Relaxed structures from a DFT study of interstitial C near the interface of nitrided SiO2 on the polar faces of 4H-SiC

They can include metastable forms and reference structures, such as a clean host or a free molecule. Learned potentials proposed many of the starting structures, and made any amorphous part.

A periodic cell (C84H3N13O62Si122, charge +2), relaxed in r2SCAN:
284
Lattice="11.0972 0 0 -0.4268 11.089 0 -0.4669 -0.38 26.8402" pbc="T T T"
C 7.985 0.734 0.525
C 2.028 2.078 0.699
C 6.348 6.536 0.706
C 3.284 7.303 0.673
C 0.208 7.968 0.659
C 10.137 2.957 0.769
N 8.386 8.844 0.809
N 5.408 9.588 0.85
N 5.006 1.396 0.916
N 7.094 3.628 0.949
C 1.22 5.075 0.853
N 2.452 10.268 0.935
N 10.55 11.003 0.875
N 4.191 4.301 0.959
N 9.255 5.845 0.965
Si 5.027 7.872 1.236
Si 10.056 9.325 1.245
Si 7.106 10.048 1.204
Si 1.581 0.348 1.335
Si 9.731 1.159 1.275
Si 6.681 1.919 1.323
Si 3.753 2.602 1.337
Si 8.067 7.138 1.279
Si 1.996 8.569 1.307
Si 4.138 10.774 1.339
Si 0.768 3.348 1.403
Si 8.788 4.149 1.358
Si 5.835 4.796 1.375
Si 2.945 5.536 1.41
Si -0.151 6.267 1.433
C 8.003 7.153 3.147
C 1.581 0.396 3.234
C 9.687 1.158 3.193
C 6.708 1.879 3.233
C 3.712 2.608 3.244
C 4.997 7.786 3.179
C 1.994 8.508 3.215
C 10.135 9.273 3.175
C 7.134 10.063 3.152
C 4.143 10.745 3.236
C 0.742 3.349 3.282
C 8.834 4.112 3.264
C 5.858 4.851 3.274
C 2.886 5.575 3.289
C -0.12 6.299 3.301
Si 7.578 5.427 3.608
Si 9.709 7.578 3.844
Si 6.698 8.343 3.797
Si 3.71 9.016 3.845
Si 0.73 9.757 3.849
Si 8.843 10.508 3.815
Si 6.274 0.157 3.855
Si 3.287 0.878 3.873
Si 0.303 1.616 3.868
Si 8.407 2.362 3.859
Si 5.421 3.098 3.872
Si 2.451 3.839 3.898
Si 10.548 4.573 3.902
Si 4.584 6.077 3.889
Si 1.593 6.799 3.891
C 7.666 5.769 5.455
C 6.677 8.331 5.734
C 8.841 10.467 5.736
C 6.264 0.139 5.766
C 3.28 0.851 5.775
C 0.303 1.602 5.77
C 8.415 2.28 5.768
C 5.383 3.033 5.775
C 2.441 3.83 5.791
C 10.532 4.557 5.802
C 4.582 6.046 5.798
C 1.577 6.786 5.789
C 9.728 7.571 5.756
C 3.712 8.989 5.761
C 0.74 9.739 5.756
C 7.412 4.778 6.191
Si 1.581 0.362 6.4
Si 9.717 1.063 6.396
Si 6.691 1.832 6.425
Si 3.676 2.558 6.418
Si 0.748 3.319 6.415
Si 2.845 5.561 6.422
Si -0.13 6.301 6.416
Si 4.99 7.782 6.423
Si 2.008 8.509 6.42
Si 10.15 9.288 6.408
Si 7.124 10.04 6.402
Si 4.134 10.715 6.41
Si 8.993 3.844 6.541
Si 8.045 7.319 6.452
Si 5.585 4.686 6.562
C 1.581 0.354 8.279
C 9.692 1.09 8.277
C 6.702 1.854 8.308
C 3.721 2.591 8.295
C 0.735 3.325 8.294
C 2.866 5.554 8.3
C -0.138 6.303 8.284
C 7.977 7.037 8.291
C 4.989 7.773 8.306
C 2.003 8.504 8.316
C 10.119 9.253 8.3
C 7.125 9.991 8.294
C 4.136 10.719 8.305
C 8.845 4.057 8.352
C 5.809 4.799 8.384
Si 2.029 2.061 8.909
Si 10.124 2.797 8.924
Si 1.154 5.087 8.909
Si -0.112 -0.118 8.953
Si 7.986 0.621 8.951
Si 4.988 1.353 8.955
Si 7.12 3.563 8.985
Si 4.093 4.306 9.008
Si 9.279 5.803 8.951
Si 6.255 6.55 8.96
Si 3.28 7.274 8.969
Si 0.294 8.017 8.963
Si 8.414 8.783 8.961
Si 5.415 9.493 8.956
Si 2.428 10.226 8.965
C -0.111 -0.108 10.85
C 7.986 0.625 10.84
C 4.988 1.359 10.842
C 2.04 2.058 10.763
C 10.089 2.82 10.752
C 1.157 5.099 10.762
C 9.265 5.794 10.84
C 6.273 6.537 10.842
C 8.411 8.771 10.839
C 5.411 9.477 10.849
C 7.134 3.586 10.854
C 4.131 4.316 10.889
C 3.276 7.262 10.868
C 0.276 8.009 10.864
C 2.421 10.222 10.87
Si 0.737 3.327 11.185
Si 1.587 0.383 11.527
Si 9.707 1.126 11.47
Si 6.694 1.859 11.47
Si 3.697 2.585 11.496
Si 8.864 4.056 11.47
Si 5.858 4.815 11.506
Si 2.833 5.537 11.522
Si -0.125 6.271 11.513
Si 7.985 7.041 11.459
Si 4.981 7.746 11.511
Si 1.981 8.489 11.504
Si 10.118 9.271 11.498
Si 7.113 9.992 11.476
Si 4.136 10.717 11.481
C 0.733 3.323 12.904
C 6.681 1.875 13.328
C 7.994 7.051 13.313
C 9.723 1.16 13.356
C 3.685 2.601 13.393
C 8.899 4.043 13.377
C 5.9 4.826 13.407
C 2.819 5.498 13.446
C 4.964 7.716 13.423
C 1.963 8.479 13.38
C 10.108 9.305 13.397
C 7.106 10.001 13.354
C 4.134 10.705 13.364
C 1.589 0.408 13.507
C -0.132 6.246 13.457
Si 0.357 1.83 13.927
Si 2.212 3.729 13.922
Si -0.376 4.377 13.934
Si 7.658 5.325 13.948
Si 3.678 8.977 13.946
Si 6.251 0.151 13.972
Si 3.332 0.877 14.032
Si 8.403 2.349 13.951
Si 5.42 3.12 14.016
Si 9.672 7.578 13.98
Si 6.694 8.256 13.992
Si 8.8 10.543 13.97
Si 4.547 5.958 14.077
Si 1.563 6.731 14.106
Si 0.714 9.735 14.092
C 0.733 3.291 15.224
H 6.702 8.249 15.47
O 8.388 2.182 15.585
O 7.947 5.452 15.556
O 3.481 8.941 15.564
O 8.548 10.729 15.599
N 6.298 0.403 15.709
O 3.638 0.96 15.651
O 4.55 5.677 15.71
N 9.494 7.778 15.684
N 5.375 3.1 15.768
N 0.731 9.425 15.832
N 1.633 6.797 15.874
Si 7.92 0.746 16.223
Si 5.056 1.46 16.32
H 0.717 3.264 16.312
Si 2.132 8.439 16.319
Si 8.983 6.319 16.454
O 10.36 5.444 16.695
Si -0.63 8.778 16.72
Si 5.011 4.495 16.755
Si 0.611 6.252 17.19
O 6.126 5.171 17.725
O 0.028 7.681 17.732
O 7.911 0.864 17.796
O 3.907 3.93 17.836
O 8.225 6.77 17.774
O 2.595 8.425 17.839
O 9.749 9.69 17.842
O 4.905 1.518 17.931
Si 6.873 6.347 18.546
O 1.165 5.65 18.607
O 5.955 7.673 18.706
O 0.286 0.644 18.832
Si 3.991 2.595 18.769
O 2.513 1.992 18.984
Si 10.009 10.471 19.233
Si 7.619 0.382 19.305
O 6.028 10.336 19.349
Si 2.471 8.854 19.381
O 2.081 10.422 19.392
Si 1.723 0.739 19.583
O 9.007 -0.235 19.813
Si 5.535 8.831 19.761
O 7.434 5.805 19.952
Si 0.687 6.37 20.025
O 3.947 8.768 20.018
O 10.147 6.21 20.114
O 1.43 7.832 20.101
O 7.405 1.735 20.158
O 4.634 2.829 20.222
O -0.378 9.799 20.566
Si 8.812 5.52 20.754
O 8.931 3.894 20.879
O 1.412 0.86 21.184
O 6.226 8.437 21.163
Si 7.922 2.712 21.354
O 1.204 5.636 21.381
Si 5.13 2.62 21.74
Si 0.209 10.662 21.831
O 6.551 3.379 21.93
O 5.419 1.07 22.145
O 8.589 6.151 22.22
O 7.584 10.433 22.168
O 8.664 1.839 22.508
Si 6.602 9.208 22.514
O 3.979 3.122 22.746
O 10.529 0.025 22.788
O 1.264 9.894 22.8
Si 8.977 0.327 22.994
Si 1.301 5.782 22.978
O 5.308 9.811 23.269
O 2.367 6.913 23.429
Si 5.27 0.241 23.523
Si 7.73 6.622 23.478
O 7.343 8.176 23.473
O 1.816 4.375 23.561
O 6.388 5.722 23.632
O -0.089 6.157 23.711
O 3.715 0.223 23.886
Si 3.179 3.666 24.022
Si 2.033 10.35 24.153
O 8.628 0.029 24.573
O 4.59 7.329 24.723
O 6.13 0.892 24.766
O 4.191 4.689 24.77
Si 5.29 5.866 24.79
O 8.626 6.52 24.809
Si 2.988 7.524 24.776
O 2.557 9.052 24.944
O 1.506 0.125 25.134
O 2.657 2.54 25.069
Si 10.13 6.065 25.059
O -0.051 2.156 25.185
O 8.265 2.4 25.336
O 10.013 4.482 25.446
Si 7.595 0.895 25.474
Si 1.428 1.655 25.65
Si 9.744 2.925 25.774
O 2.513 6.696 26.11
O -0.286 7.155 26.101
O 6.137 5.836 26.172
H 0.802 4.7 26.603

A periodic cell (C84H3N13O62Si122, charge +3, net moment 1 μB), relaxed in r2SCAN:
284
Lattice="11.0972 0 0 -0.4268 11.089 0 -0.4669 -0.38 26.8402" pbc="T T T"
C 7.993 0.77 0.549
C 2.053 2.11 0.718
C 6.36 6.576 0.75
C 3.288 7.335 0.654
C 0.216 7.998 0.658
C 10.152 2.983 0.77
C 1.225 5.097 0.831
N 8.391 8.86 0.849
N 5.42 9.638 0.833
N 5.023 1.435 0.936
N 2.466 10.301 0.94
N 10.562 11.031 0.89
N 7.097 3.67 1.029
N 4.23 4.339 1.024
N 9.264 5.871 0.984
Si 5.03 7.928 1.196
Si 7.117 10.077 1.217
Si 1.594 0.376 1.344
Si 9.744 1.189 1.286
Si 6.69 1.949 1.349
Si 8.084 7.153 1.334
Si 2.001 8.601 1.301
Si 10.066 9.35 1.26
Si 4.149 10.809 1.336
Si 3.777 2.63 1.356
Si 0.781 3.374 1.401
Si 8.82 4.178 1.384
Si 5.861 4.839 1.411
Si 2.936 5.571 1.381
Si -0.14 6.299 1.429
C 5.001 7.862 3.12
C 1.594 0.424 3.244
C 9.697 1.178 3.205
C 2.85 5.601 3.249
C 8.016 7.146 3.211
C 1.999 8.542 3.212
C 10.143 9.296 3.186
C 7.141 10.084 3.164
C 4.154 10.79 3.238
C 6.717 1.912 3.283
C 3.74 2.642 3.298
C 0.769 3.369 3.281
C 8.885 4.107 3.255
C -0.113 6.328 3.294
C 5.883 4.92 3.488
Si 7.743 5.426 3.804
Si 4.474 6.231 3.784
Si 6.712 8.356 3.814
Si 3.706 9.072 3.837
Si 8.853 10.529 3.829
Si 6.285 0.169 3.875
Si 3.292 0.9 3.892
Si 0.313 1.64 3.877
Si 8.435 2.387 3.886
Si 5.434 3.104 3.902
Si 2.457 3.868 3.909
Si 10.588 4.597 3.907
Si 1.579 6.838 3.89
Si 9.724 7.604 3.876
Si 0.734 9.784 3.859
Si 5.947 5.199 5.498
C 7.717 5.428 5.675
C 4.492 6.231 5.659
C 6.703 8.307 5.735
C 8.845 10.503 5.742
C 6.277 0.143 5.779
C 3.291 0.885 5.788
C 0.309 1.628 5.773
C 8.413 2.374 5.784
C 2.464 3.856 5.796
C 10.563 4.586 5.791
C 1.589 6.81 5.785
C 9.718 7.58 5.768
C 3.707 9.054 5.752
C 0.737 9.758 5.761
C 5.437 3.093 6.048
Si 1.57 0.375 6.408
Si 9.708 1.118 6.4
Si 0.733 3.347 6.415
Si 8.859 4.096 6.402
Si 2.865 5.587 6.409
Si -0.122 6.325 6.406
Si 8.026 7.12 6.398
Si 4.991 7.867 6.396
Si 2.01 8.533 6.418
Si 10.134 9.287 6.41
Si 7.151 10.006 6.403
Si 4.138 10.745 6.426
Si 6.792 1.771 6.491
Si 3.616 2.564 6.489
C 5.695 4.172 6.962
C 1.575 0.342 8.282
C 9.691 1.091 8.275
C 6.722 1.798 8.344
C 3.694 2.553 8.332
C 0.734 3.327 8.289
C 8.813 4.079 8.27
C 5.805 4.635 8.269
C 2.892 5.546 8.284
C -0.134 6.3 8.278
C 7.979 7.013 8.277
C 4.989 7.746 8.276
C 2.007 8.498 8.312
C 10.116 9.245 8.299
C 7.131 9.965 8.292
C 4.139 10.702 8.312
Si 1.993 2.038 8.93
Si 10.097 2.82 8.88
Si 1.153 5.085 8.9
Si 9.273 5.789 8.942
Si 6.273 6.529 8.904
Si 8.414 8.75 8.947
Si 8.011 0.573 8.972
Si 4.989 1.32 8.98
Si 7.198 3.475 9.003
Si 4.039 4.253 9.017
Si 3.282 7.266 8.964
Si 0.291 8.011 8.96
Si 5.427 9.471 8.956
Si 2.424 10.215 8.971
Si -0.547 10.961 8.953
C 10.081 2.817 10.721
C -0.113 -0.119 10.847
C 7.992 0.601 10.849
C 2.031 2.042 10.772
C 1.163 5.088 10.752
C 9.271 5.778 10.831
C 6.267 6.496 10.792
C 8.41 8.75 10.829
C 5.414 9.455 10.843
C 4.989 1.338 10.852
C 7.14 3.566 10.851
C 4.136 4.3 10.878
C 3.275 7.249 10.857
C 0.276 7.999 10.858
C 2.42 10.21 10.871
Si 0.726 3.318 11.18
Si 7.986 7.018 11.44
Si 1.582 0.367 11.536
Si 9.712 1.121 11.466
Si 6.696 1.831 11.477
Si 3.692 2.562 11.501
Si 8.877 4.048 11.471
Si 5.86 4.793 11.501
Si 2.831 5.529 11.518
Si -0.123 6.261 11.509
Si 4.98 7.721 11.495
Si 1.979 8.476 11.503
Si 10.115 9.257 11.494
Si 7.118 9.966 11.48
Si 4.135 10.693 11.488
C 0.727 3.313 12.898
C 6.683 1.862 13.328
C 7.989 7.034 13.296
C 9.725 1.151 13.35
C 3.685 2.589 13.39
C 8.899 4.031 13.373
C 5.9 4.81 13.393
C 2.82 5.484 13.437
C 4.968 7.696 13.404
C 1.964 8.464 13.374
C 10.108 9.292 13.391
C 7.107 9.983 13.355
C 4.137 10.687 13.365
C 1.589 0.394 13.507
C -0.133 6.234 13.45
Si 0.357 1.819 13.925
Si 2.208 3.717 13.916
Si -0.376 4.368 13.934
Si 7.658 5.313 13.943
Si 3.679 8.956 13.94
Si 6.253 0.134 13.978
Si 3.332 0.862 14.034
Si 8.406 2.337 13.952
Si 5.421 3.107 14.017
Si 9.669 7.566 13.975
Si 6.694 8.237 13.985
Si 8.802 10.531 13.969
Si 4.548 5.943 14.069
Si 1.562 6.717 14.105
Si 0.714 9.719 14.092
C 0.734 3.28 15.219
O 7.944 5.444 15.548
H 6.694 8.22 15.463
O 3.643 0.95 15.648
O 8.392 2.174 15.583
O 3.487 8.912 15.556
O 8.551 10.721 15.595
N 6.303 0.396 15.709
O 4.555 5.666 15.698
N 9.49 7.769 15.676
N 5.379 3.093 15.765
N 0.734 9.407 15.826
N 1.634 6.778 15.87
Si 7.927 0.738 16.227
Si 5.059 1.453 16.323
H 0.723 3.252 16.308
Si 2.135 8.42 16.317
Si 8.98 6.31 16.452
O 10.357 5.431 16.685
Si -0.63 8.768 16.718
Si 5.014 4.491 16.756
Si 0.608 6.236 17.19
O 6.123 5.175 17.724
O 0.025 7.667 17.724
O 7.917 0.861 17.798
O 3.906 3.925 17.831
O 8.224 6.763 17.77
O 2.598 8.41 17.835
O 9.762 9.687 17.842
O 4.905 1.516 17.931
Si 6.872 6.351 18.548
O 1.159 5.641 18.61
O 5.959 7.679 18.708
O 0.271 0.649 18.847
Si 3.988 2.592 18.768
O 2.509 1.989 18.977
Si 10.007 10.464 19.239
Si 7.619 0.378 19.307
O 6.016 10.345 19.346
Si 2.468 8.853 19.373
O 2.068 10.418 19.37
Si 1.718 0.737 19.579
O 8.995 -0.265 19.813
Si 5.53 8.839 19.76
O 7.435 5.811 19.955
Si 0.687 6.371 20.026
O 3.942 8.772 20.016
O 10.148 6.215 20.127
O 1.425 7.833 20.095
O 7.418 1.731 20.164
O 4.63 2.828 20.222
O -0.378 9.8 20.578
Si 8.811 5.523 20.759
O 8.936 3.898 20.881
O 1.427 0.855 21.185
O 6.222 8.455 21.166
Si 7.927 2.717 21.354
O 1.214 5.645 21.385
Si 5.133 2.633 21.738
Si 0.212 10.668 21.837
O 6.554 3.391 21.923
O 5.422 1.085 22.156
O 8.58 6.146 22.23
O 7.586 10.443 22.191
O 8.661 1.853 22.523
Si 6.597 9.219 22.519
O 10.535 0.043 22.794
O 3.989 3.147 22.751
O 1.262 9.904 22.819
Si 8.983 0.342 23.004
Si 1.321 5.799 22.978
O 5.305 9.823 23.281
O 2.413 6.916 23.424
Si 5.272 0.255 23.531
Si 7.73 6.629 23.486
O 7.324 8.177 23.478
O 1.82 4.391 23.576
O 6.397 5.719 23.683
O -0.062 6.194 23.719
O 3.717 0.243 23.9
Si 3.186 3.681 24.025
Si 2.039 10.365 24.162
O 8.641 0.058 24.592
O 6.132 0.906 24.78
O 4.189 4.696 24.799
Si 5.298 5.859 24.835
O 8.636 6.548 24.814
O 4.61 7.33 24.808
Si 3.004 7.537 24.777
O 2.576 9.065 24.948
O 2.673 2.558 25.084
Si 10.141 6.094 25.054
O 1.519 0.138 25.159
O -0.036 2.178 25.202
O 8.263 2.433 25.357
O 10.02 4.509 25.446
Si 7.599 0.924 25.478
Si 1.444 1.673 25.656
Si 9.753 2.951 25.774
O 2.486 6.715 26.104
O -0.287 7.187 26.105
O 6.126 5.775 26.24
H 0.784 4.711 26.581

A periodic cell (C84H3N13O62Si122, charge +3, net moment 1 μB), relaxed in r2SCAN:
284
Lattice="11.0972 0 0 -0.4268 11.089 0 -0.4669 -0.38 26.8402" pbc="T T T"
C 7.985 0.698 0.503
C 2.017 2.061 0.696
C 6.342 6.519 0.727
C 3.277 7.289 0.672
C 0.202 7.952 0.662
C 10.127 2.943 0.771
N 4.991 1.374 0.884
C 1.212 5.06 0.851
N 8.37 8.791 0.873
N 5.4 9.57 0.852
N 2.441 10.252 0.937
N 10.537 10.975 0.887
N 7.089 3.608 0.95
N 4.19 4.285 0.961
N 9.246 5.83 0.996
Si 9.723 1.138 1.244
Si 5.021 7.853 1.236
Si 7.099 10.01 1.208
Si 1.572 0.33 1.33
Si 6.673 1.888 1.252
Si 3.745 2.587 1.297
Si 1.985 8.55 1.305
Si 10.042 9.289 1.266
Si 4.128 10.753 1.319
Si 0.76 3.334 1.394
Si 8.779 4.146 1.373
Si 5.839 4.788 1.384
Si 2.938 5.521 1.399
Si -0.159 6.256 1.436
Si 8.046 7.083 1.372
C 1.569 0.381 3.24
C 9.683 1.126 3.191
C 6.7 1.832 3.166
C 3.705 2.583 3.237
C 4.991 7.773 3.177
C 1.985 8.498 3.216
C 10.121 9.245 3.196
C 7.124 10.026 3.167
C 4.133 10.73 3.23
C 0.747 3.335 3.281
C 8.835 4.098 3.274
C 5.856 4.837 3.282
C 2.88 5.562 3.283
C -0.123 6.292 3.301
C 7.981 7.064 3.261
Si 8.406 2.358 3.712
Si 5.422 3.093 3.727
Si 6.265 0.12 3.828
Si 6.694 8.295 3.834
Si 3.701 8.998 3.837
Si 8.829 10.479 3.815
Si 3.279 0.86 3.86
Si 0.295 1.609 3.858
Si 2.456 3.832 3.886
Si 10.557 4.569 3.89
Si 7.561 5.345 3.889
Si 4.575 6.071 3.873
Si 1.587 6.788 3.889
Si 9.691 7.545 3.884
Si 0.717 9.739 3.854
C 7.008 3.06 5.46
C 8.24 2.428 5.742
C 5.619 3.081 5.745
C 8.812 10.489 5.739
C 6.243 0.061 5.76
C 3.291 0.868 5.771
C 0.256 1.622 5.766
C 2.487 3.821 5.785
C 10.57 4.577 5.782
C 7.581 5.393 5.8
C 4.575 6.068 5.775
C 1.591 6.784 5.787
C 9.698 7.558 5.781
C 6.689 8.279 5.757
C 3.695 8.985 5.758
C 0.727 9.743 5.762
Si 1.56 0.364 6.404
Si 9.716 1.04 6.439
Si 0.742 3.335 6.416
Si 2.875 5.566 6.423
Si -0.116 6.33 6.415
Si 8 7.11 6.431
Si 4.99 7.797 6.423
Si 1.998 8.505 6.424
Si 10.129 9.265 6.418
Si 7.13 9.954 6.418
Si 4.096 10.681 6.424
Si 3.66 2.549 6.458
Si 8.888 4.238 6.455
Si 5.884 4.978 6.471
Si 6.621 1.569 6.634
C 1.58 0.371 8.275
C 9.671 1.116 8.279
C 3.752 2.603 8.295
C 0.739 3.341 8.283
C 8.828 4.09 8.282
C 5.851 4.822 8.312
C 2.88 5.562 8.292
C -0.133 6.313 8.285
C 7.985 7.056 8.315
C 4.991 7.778 8.307
C 2.002 8.511 8.317
C 10.117 9.269 8.305
C 7.124 9.993 8.305
C 4.131 10.721 8.312
C 6.698 1.843 8.391
Si 2.022 2.08 8.908
Si 10.104 2.846 8.888
Si 1.165 5.104 8.907
Si -0.109 -0.11 8.959
Si 8.001 0.596 9
Si 4.963 1.341 9.005
Si 7.136 3.609 8.97
Si 4.138 4.339 8.973
Si 9.276 5.828 8.962
Si 6.277 6.569 8.972
Si 3.284 7.282 8.974
Si 0.293 8.026 8.97
Si 8.418 8.776 8.968
Si 5.415 9.489 8.972
Si 2.419 10.228 8.976
C 10.087 2.838 10.722
C -0.109 -0.091 10.847
C 2.048 2.074 10.755
C 7.14 3.599 10.839
C 1.166 5.111 10.757
C 9.273 5.803 10.844
C 6.276 6.547 10.848
C 8.415 8.783 10.846
C 7.992 0.63 10.861
C 4.987 1.364 10.863
C 4.149 4.33 10.862
C 3.28 7.273 10.868
C 0.278 8.021 10.866
C 5.413 9.486 10.858
C 2.421 10.232 10.873
Si 0.734 3.342 11.177
Si 1.592 0.397 11.533
Si 9.717 1.148 11.473
Si 6.7 1.873 11.478
Si 3.701 2.607 11.499
Si 8.871 4.068 11.469
Si 5.865 4.826 11.508
Si 2.844 5.545 11.516
Si -0.117 6.281 11.518
Si 7.991 7.052 11.465
Si 4.983 7.752 11.521
Si 1.983 8.496 11.511
Si 10.12 9.283 11.505
Si 7.118 9.993 11.495
Si 4.136 10.72 11.499
C 0.736 3.33 12.895
C 6.686 1.887 13.329
C 7.999 7.061 13.316
C 9.729 1.174 13.354
C 3.689 2.615 13.389
C 8.903 4.052 13.372
C 5.906 4.834 13.404
C 2.826 5.506 13.438
C 4.969 7.724 13.428
C 1.969 8.488 13.381
C 10.115 9.317 13.399
C 7.11 10.008 13.365
C 4.138 10.713 13.372
C 1.595 0.419 13.505
C -0.126 6.255 13.454
Si 0.362 1.842 13.927
Si 2.214 3.74 13.917
Si -0.371 4.387 13.931
Si 6.257 0.162 13.981
Si 3.337 0.89 14.036
Si 8.408 2.361 13.956
Si 5.424 3.132 14.021
Si 7.664 5.334 13.95
Si 9.678 7.587 13.984
Si 6.699 8.262 14.002
Si 3.683 8.984 13.954
Si 8.806 10.555 13.975
Si 4.552 5.965 14.08
Si 1.57 6.738 14.108
Si 0.721 9.743 14.099
C 0.739 3.301 15.216
H 6.705 8.251 15.48
O 8.394 2.195 15.586
O 7.957 5.457 15.553
O 3.487 8.948 15.569
O 8.557 10.745 15.599
N 6.305 0.417 15.711
O 3.643 0.974 15.65
O 4.553 5.682 15.707
N 9.5 7.785 15.684
N 5.379 3.11 15.768
N 0.74 9.429 15.833
N 1.641 6.799 15.871
Si 7.928 0.759 16.23
Si 5.061 1.472 16.327
H 0.725 3.276 16.305
Si 2.139 8.44 16.326
Si 8.992 6.324 16.456
O 10.37 5.449 16.686
Si -0.624 8.783 16.723
Si 5.015 4.504 16.761
Si 0.619 6.255 17.193
O 6.136 5.178 17.72
O 0.036 7.685 17.73
O 7.919 0.875 17.801
O 3.91 3.939 17.838
O 8.235 6.773 17.775
O 2.606 8.41 17.842
O 9.753 9.698 17.838
O 4.913 1.531 17.935
Si 6.88 6.353 18.546
O 1.169 5.651 18.608
O 5.961 7.678 18.693
O 0.292 0.649 18.835
Si 3.996 2.605 18.776
O 2.522 1.993 18.985
Si 10.016 10.476 19.231
Si 7.626 0.386 19.309
O 6.036 10.34 19.344
Si 2.48 8.851 19.381
O 2.085 10.417 19.373
Si 1.733 0.736 19.58
O 9.014 -0.232 19.815
Si 5.543 8.834 19.753
O 7.441 5.809 19.951
Si 0.695 6.369 20.03
O 3.956 8.773 20.018
O 10.155 6.212 20.12
O 1.441 7.828 20.105
O 7.409 1.737 20.163
O 4.637 2.845 20.229
O -0.369 9.791 20.557
Si 8.817 5.522 20.756
O 8.937 3.897 20.882
O 6.242 8.43 21.149
O 1.433 0.845 21.184
Si 7.931 2.714 21.356
O 1.212 5.631 21.386
Si 5.137 2.625 21.743
Si 0.221 10.65 21.822
O 6.56 3.376 21.942
O 5.413 1.068 22.137
O 8.588 6.152 22.222
O 7.578 10.435 22.161
O 8.676 1.838 22.509
Si 6.602 9.203 22.5
O 10.538 0.016 22.774
O 3.995 3.125 22.764
O 1.267 9.876 22.8
Si 8.987 0.32 22.975
Si 1.312 5.775 22.981
O 5.296 9.799 23.245
O 2.38 6.907 23.433
Si 5.264 0.228 23.505
Si 7.729 6.626 23.477
O 7.337 8.179 23.472
O 1.829 4.373 23.575
O 6.391 5.723 23.65
O -0.078 6.145 23.72
O 3.713 0.217 23.888
Si 3.193 3.666 24.035
Si 2.033 10.339 24.149
O 8.648 0.015 24.559
O 6.133 0.866 24.755
O 4.202 4.681 24.802
Si 5.301 5.861 24.815
O 8.629 6.53 24.807
O 4.593 7.322 24.767
Si 2.991 7.519 24.782
O 2.558 9.047 24.954
O 1.503 0.116 25.131
O 2.661 2.537 25.083
Si 10.127 6.061 25.055
O -0.055 2.156 25.188
O 8.258 2.382 25.339
Si 7.602 0.869 25.445
O 9.994 4.481 25.46
Si 1.425 1.647 25.636
Si 9.734 2.92 25.77
O 2.495 6.689 26.113
O -0.293 7.147 26.108
O 6.158 5.834 26.198
H 0.788 4.688 26.6
